First-principles data

* clean m-HfO2(-111), surface Hf atom (bonded to 6 O, and to Cl of the adsorbate; 1.3 Å below the adsorbate-free surface's top heavy atom) beside intact adsorbed AlMe2Cl, adsorbed at an areal density of 0.76/nm²: r2SCAN ΔSCF on r2SCAN+rVV10 geometries (remark: its lab check passed, but had no case like this; less sure for a transition metal in a compound) Hf 4f7/2 relative binding energy (substrate line set to zero) 0.13 eV, initial-state contribution to the substrate-referenced hafnium 4f7/2 binding-energy shift 0.10 eV, Hf 4f7/2 XPS shift due to final-state effects, measured from the substrate's own peak 0.03 eV